Computed values

## Cd6Se5Te in #8, +1.6% biaxial strain in the (100) plane
DFT-PBEsol results
electron effective mass m*: 0.06 m_0

## Pt3Ir3Ti2B2 in #99, at 12 GPa
DFT-PBE results
ΔV/V0: -5.669 %